Simulation summary

At the DD-RSH-CAM level, Se on O's site in beta-Ga2O3 in C2/m (site 4i at 0.16 0 0.61) (remark: further charges may be stable) shows a transition level above valence band (+4/+2) of 2.27 eV, a transition level below conduction band (+4/+2) of 3.46 eV, a transition level above valence band (+2/0) of 2.71 eV and a transition level below conduction band (+2/0) of 3.02 eV.